First-principles data

r²SCAN predicts that the Ga vacancy at the As core of the Lomer edge dislocation in GaAs in F-43m (Burgers vector 1/2⟨110⟩, line along ⟨110⟩, glide plane (001), core structure: 5/7 ring, one defect per 16.0 Å of line) (remark: the crystal between the cell's cores is strongly sheared) has a distance of the lowest-energy site from the dislocation core centre, charge state -1 of 3.3 Å and an excess Voronoi volume of its most stable site in the clean dislocation core, for charge state -1 of -6.4 %.
GGA-PBEsol gives Ga on Ir's site at the 1/2⟨110⟩ 60° dislocation in Ir in Fm-3m (Burgers vector 1/2⟨110⟩, line along ⟨110⟩, glide plane (111), one defect per 8.1 Å of line) a distance r from the core center, most stable site of 3.6 Å.
r²SCAN predicts that vacancy on the Ga sublattice at a threading edge dislocation (Burgers vector a) of Ga1 N1 in P6₃mc (Burgers vector 1/3⟨11-20⟩, line along [0001], glide plane (1-100), core structure: 8 ring, one defect per 10.4 Å of line) (remark: a neighbour fills the vacancy at the core or in the bulk) has a distance of the lowest-energy site from the dislocation core centre, charge state 0 of 0.4 Å.
r²SCAN predicts that interstitial Ge at the perfect screw dislocation in Ge in Fd-3m (Burgers vector 1/2⟨110⟩, line along ⟨110⟩, core structure: glide set, reconstructed with a double period, one defect per 16.1 Å of line) has a distance of the lowest-energy site from the dislocation core centre, charge state 0 of 0.8 Å and an excess Voronoi volume of its most stable site in the clean dislocation core, for charge state 0 of 4.4 %.